First-principles data

Compound, Space group, System, Theory, Remark, Electron band mass [m_e]
Al3PAs2, No. 44, -, SCAN, doubtful, 0.32
H2Mg2SiO5, No. 44, -, GGA-PBEsol, -, 0.46
Na3VAs2Cl2, Fmm2, at 2 GPa, vdW-DF-cx, doubtful: the gap is so narrow that the bands may be inverted, 2.73
Cs2PdF6, Fm-3m, -1% uniaxial strain along [111], SCAN, -, 3.19